Computed values

## CaTlSbBr3Cl3 [#1]
ωB97X results
calculated band gap: 7.69 eV

## ordered ScSe0.5S0.5 [#160]
PET-OMat-S (machine-learned potential) results
volume: 19.2 Å³ per atom

## Fe-Rh-Ni compound FeRhNi4 [#38]
HSE06 hybrid DFT results
remark: doubtful: the cell isn't fully relaxed
calculated band gap: 0.00 eV

## tantalum ruthenium vanadium nitride TaRuVN3 [#143]
vdW-DF-cx results
density of states within about 0.4 eV of the Fermi level: 0.571 states/eV per atom